Computed values

Na3InS3 (space group C2/c, #15) by r2SCAN+rVV10 => electron effective mass at 9° from the a axis 0.29 m0, conduction-band effective mass along b 0.32 m0, electron m* at 9° relative to the a–b plane normal 0.36 m0